a free-standing (210) film of 8 cation layers cut from antipolar orthorhombic (Pbca) ZrO2, indexed on a 10.1 × 5.3 × 5.1 Å cell, bare
functional: r2SCAN+rVV10
remark: not checked against measurements
effective coordination number in cation layer 1 from the surface, averaged over both faces: 5.3
effective coordination number in cation layer 2 from the surface, averaged over both faces: 6.7
effective coordination number in cation layer 3 from the surface, averaged over both faces: 6.9
effective coordination number in cation layer 4 from the surface, averaged over both faces: 6.8

wurtzite AlN with Mg and Hf substituting for 12.5% and 12.5% of all cations, respectively, and confined to every second (0001) plane, fully relaxed Al36Mg6Hf6N48 supercell
functional: HSE06 hybrid DFT
ε11^S (static, ⊥ c): 8.69
c-axis static dielectric constant, strain-clamped: 10.40

gas-phase dissociative ionization e⁻ + GeF4(SMe2) → GeF4 + Me2S⁺ + 2 e⁻
functional: r2SCAN-D4//ωB97X-D3(BJ)
remark: not checked against measurements
thermochemical threshold Eth(0 K): 8.97 eV

N2 on OH/H-terminated Si(100)-(2×1), one of each per dimer, with the OH groups all on one side of the dimer row, coverage 0.85 × 10¹⁴ cm⁻², molecular state
functional: ωB97M-V//r2SCAN+rVV10
remark: not checked against measurements
Ead (negative values indicate attraction to the surface): -0.14 eV

the gas-phase dissociative ionization e⁻ + SiHMe(OEt)2 → SiHMe(OEt) + OEt⁺ (rearranged) + 2 e⁻
functional: CCSD(T)//ωB97X-D3(BJ)
remark: not checked against measurements
thermochemical threshold Eth(0 K): 11.50 eV

non-crystalline In–Ga–Zn oxide with [In]:[Ga]:[Zn] = 2:1:3, O atom (bonded to 1 In, 1 Ga and 2 Zn at 1.90 to 2.12 Å), melt-quench model no. 2, without defects
functional: r2SCAN meta-GGA
remark: such values missed their lab check; a learned potential made the glass
nuclear quadrupole coupling constant C_Q of ¹⁷O: -3.24 MHz
quadrupolar asymmetry: 0.65

aqueous-phase reaction between HF and GeH(OH)2(GeH3) forming GeH4 and GeHF(OH)2, purely implicit solvation in pure water, undissociated molecules at 1 M
functional: DLPNO-CCSD(T)/CBS//B3LYP-D4 plus ωB97M-V/SMD solvation
remark: checked against only a few measurements; the continuum hydrates HF too weakly
ΔG_rxn at 25 °C: -43.2 kJ/mol

amorphous InGaZnO4, Zn atom (with a share of the trapped electrons; neighbours O at 2.00, 2.02 and 2.05 Å; nearest metal Zn at 2.51 Å; 1.75 Å from the defect) at an O vacancy (charge 0; the missing O was bonded to 1 Ga and 3 Zn; nearest metals Zn at 1.7 Å, Zn at 1.8 Å, Ga at 1.8 Å, Zn at 2.6 Å and In at 3.4 Å)
functional: r2SCAN meta-GGA
remark: such values missed their lab check; a learned potential made the glass
⁶⁷Zn NQCC (C_Q): -12.7 MHz
quadrupolar asymmetry: 0.75

the reactant complex of the gas-phase reaction WCl5 + SiF(OSiH3)3 → WCl4F + SiCl(OSiH3)3, doublet; second reactant: a molecular model of a fluoride; surface modeled: silica
functional: PBE0-D3(BJ)//ωB97X-D3(BJ)
remark: not checked against measurements; strong spin-orbit coupling is left out
298 K enthalpy referenced to the isolated reactants: -37.8 kJ/mol

an extra Li atom in amorphous Al2O3, Fermi level at mid-gap
functional: r2SCAN meta-GGA
remark: not checked against measurements; a learned potential made the glass
ground-state charge state: 1 e

aqueous conversion of [Bi(C2H3N3)(H2O)7]³⁺ (square antiprismatic, singlet, ligand bound by 1 ring N, protonated at ring N) to [Bi(C2H3N3)(H2O)6]³⁺ (pentagonal bipyramidal, singlet, ligand bound by 1 ring N, protonated at ring N), balanced by liquid water; ligand, in any protonation state: 1,2,4-triazole
functional: LC-ωPBE-D3(BJ)/SMD//B3LYP-D4 with no outer waters
remark: not checked against measurements
standard Gibbs free energy change at 25 °C: 8.6 kJ/mol

AbA BcB AbA BcB polytype of 4-layer WS2, planes listed from the bottom, A/B/C for anions, vertical displacement field given as D/ε0, positive values point upward, coordinates frozen, lower vacuum potential subtracted from upper, not counting the external field's own drop
functional: DFT-LDA
remark: not checked against measurements
electrostatic potential step Δφ at 2 V/nm: 4041.5 mV

CO2 adsorbed on the Al-terminated Al3Ta(110) surface
functional: rev-vdW-DF2
ΔZPVE on adsorption: 0 eV
total net Bader charge summed over the adsorbate atoms: -1.72 e
adsorption-induced work function change at a coverage of one adsorbate per 1.4 nm²: 0.38 eV
upper end of the adsorbate's harmonic vibrational spectrum: 1231 cm^-1

gaseous Co(SiH3)(CO)4, name: tetracarbonyl(silyl)cobalt
functional: ωB97M-V//ωB97X-D3(BJ)
remark: not checked against measurements; the double hybrid and the other functionals disagree
IP_vert: 8.54 eV
adiabatic IP: 7.63 eV
vertical electron affinity EA_v: 0.01 eV
adiabatic electron affinity EA_ad: 0.79 eV
vertical photodetachment energy of the anion: 1.75 eV

Σ43 (556)[1-10] symmetric tilt grain boundary in bcc Ta
functional: PBEsol + Landauer transport
remark: the same calculation in r2SCAN missed its lab check; a lower structure may exist; may depend on the cell's size
RA product: 1.12 fΩ m²
1 − T̄ (T̄ = mean electron transmission probability): 66.3 %
area-normalized Landauer conductance: 0.5943 ×10¹⁵ S/m²

decomposition of adsorbed Al(CH3)3Cl to adsorbed Al(CH3)2Cl and adsorbed CH3 on the Co(0001) surface
functional: r2SCAN+rVV10//rev-vdW-DF2
remark: the same calculation in rev-vdW-DF2 missed its lab check; a bond is so stretched that an adsorbate may be little more than its pieces; a reactant or product has no intact minimum
barrier height from the adsorbed reactant to the transition state: 0.07 eV

free-standing 2H-MoS2 monolayer with Hf at the Mo site
functional: r2SCAN+rVV10 + spin-orbit coupling
remark: such values missed their lab check
(1-/2-) CTL above the VBM: 1.66 eV
(1-/2-) CTL below the CBM: 0.07 eV
vacuum-aligned ε(-1/-2): -4.47 eV

Al3Y (P6_3/mmc)
functional: DFT (PBEsol)
remark: not checked against measurements
Schottky defect formation energy per formula unit, non-interacting defects: 6.70 eV
formation energy of a well-separated antisite pair: 4.10 eV
Al Frenkel pair formation energy for well-separated defects: 4.88 eV
Y Frenkel pair formation energy for well-separated defects: 6.53 eV

polar orthorhombic (Pca21) HfO2 with Ca on 3.12% of the cation sites and compensating vacancies on 1.56% of the O sites, (001) film at -1% biaxial strain, one quasi-random Hf31CaO63 cell, single domain, axis 1 the long one and 3 along the polarization as counted from fluorite
functional: DFT-LDA
remark: not checked against measurements
C11: 442 GPa
C22: 406 GPa
C33: 413 GPa
C23: 147 GPa
C13: 148 GPa
C12: 192 GPa

gaseous TiF2, name: titanium difluoride
functional: ωB97X-D3(BJ)
ZPVE: 0.091 eV

amorphous Ga-Zn oxide (Ga:Zn = 1:2), O atom (bonded to 2 Ga and 1 Zn; 2.72 Å from the defect) at interstitial H (charge -1; as H on metal; nearest metals Zn at 1.6 Å, Zn at 1.8 Å, Ga at 2.8 Å, Ga at 2.9 Å and Ga at 3.1 Å)
functional: HSE06 on r2SCAN geometries
remark: such values missed their lab check; a learned potential made the glass; usually not the lowest form at this charge
nuclear quadrupole coupling constant C_Q of ¹⁷O: 5.36 MHz

elementary step MoO2NBr* → MoO2N* + Br* on β-Mo2N(001) (Mo/N termination)
functional: harmonic transition-state theory on r2SCAN+rVV10//rev-vdW-DF2
remark: the same calculation in rev-vdW-DF2 missed its lab check on barriers
log10 of the forward rate coefficient in s⁻¹ at 200 °C: 12.3
log10 of the forward rate coefficient in s⁻¹ at 300 °C: 12.3
log10 of the forward rate coefficient in s⁻¹ at 400 °C: 12.4
log10(k_rev/s⁻¹) at 300 °C, per site at unit coverages: 9.2

Si–O bond-breaking reaction of the HF2⁻ anion with the tin silicate cluster Si(OH)3-OSn(OH)3 in water, associative pathway, 3 additional explicit waters, etchant concentration 1 mol/L
functional: PBE0-D3(BJ)/SMD//B3LYP-D4
remark: this method missed its lab check; in ωB97M-V/SMD it lies below a neighboring minimum, so is no barrier from that side; includes the metal's uptake of water; the metal may hold too few waters; forms with a further bridge, which can be much lower, were left out
TS2 free energy referenced to the free reactants (H-transfer step, T = 25 °C): -10.6 kJ/mol

clean Ru(0001), band of the symmetric Ru-F stretch of F bonded to three Ru (one mode per cell) at the reacting site before the step F* + BF2* → BF3 (earlier: BF3 dissociates at its bond to F), cell covering 1.0 square nanometres
functional: DFT (PBEsol)
remark: such values missed their lab check in r2SCAN+rVV10
harmonic frequency: 381 cm^-1

bare Mo(110), Cl atom (in ClTi; bonded to Ti, and to Mo of the surface) of the adsorbed product of the step TiCl2* → TiCl* + Cl* (earlier: TiCl4 dissociates at its bond to Cl, then the fragment gives Cl to the face), coverage 0.89 per nm²
functional: r2SCAN+rVV10
remark: the product may have lower forms
d_Cl-Ti: 2.33 angstrom
adsorbate–substrate bond distance d(Cl–Mo): 2.58 angstrom
z coordinate relative to the highest non-hydrogen atom of the slab without adsorbate: 2.7 angstrom

gas-phase reaction ZnHF → ZnF + H
functional: PBE0-D3(BJ)
Zn-H bond length to the leaving ligand in the reactant: 1.488 angstrom
summed Wiberg-Mayer bond order to the departing ligand: 0.72
relaxed force constant (1/compliance constant) of the scissile bond: 251 N/m
Bader charge of the leaving ligand in the reactant: -0.27 e
bond snapping energy (electronic, unrelaxed fragments): 340 kJ/mol

non-crystalline In-Ga oxide of metal composition In:Ga = 1:1, Ga atom (bonded to 4 O; 3.07 Å from the defect) at an O vacancy (charge +2; the missing O was bonded to 2 In and 1 Ga; nearest metals In at 2.2 Å, In at 2.4 Å, Ga at 2.8 Å, Ga at 3.1 Å and Ga at 3.4 Å)
functional: r2SCAN meta-GGA
remark: such values missed their lab check; a learned potential made the glass; includes a lasting rearrangement of the glass
⁷¹Ga QCC (C_Q): 17.1 MHz
quadrupolar asymmetry: 0.43

TiN(111), with a full layer of O in the places of the next N, and H on one O in three, reaction OH* + BuSH → SBu* + H2O (BuSH = butanethiol), 0.93 nm² cell
functional: optB88-vdW//r2SCAN+rVV10
remark: not checked against measurements; the gaseous product is hardly bound there
E(adsorbed products) − E(separated reactants): 0.19 eV

reaction CH2N* → CH2* + N* on Si-terminated ZrSi2(021) (axes c < a < b)
functional: r2SCAN+rVV10//rev-vdW-DF2
remark: not checked against measurements
reaction energy with each species adsorbed separately: -0.66 eV

clean W(110), reaction phenol → C6H5O* + H* (by C-H scission), cell footprint 1.13 nm²
functional: r2SCAN+rVV10
remark: this method missed its lab check on barriers
surface reaction barrier starting from the adsorbed state: 0.94 eV
saddle-point energy relative to the isolated reactants: -2.21 eV

monoclinic HfO2(001) between TiN(111) electrodes, Ti atom (bonded to 3 N at 2.08 to 2.11 Å; in the electrode's outer plane) in a stack
functional: r2SCAN meta-GGA
remark: one small model of the interface
ground-state Bader charge of Ti: 1.20 e

low quartz (SiO2), P incorporated on the Si sublattice neighboring As incorporated on the Si sublattice, charge +1, spin 1/2, about C1 symmetry, nucleus: P with 4 O at 1.52 to 1.54 Å, part of the defect, 3.14 Å from the atom with the most spin
functional: HSE06 hybrid DFT
remark: this charge is never the stable one; the isotropic part lacks core polarization
³¹P isotropic hyperfine interaction a_iso: -4.61 MHz
dipolar ³¹P hyperfine coupling T (A∥ = A_iso + 2T): 5.36 MHz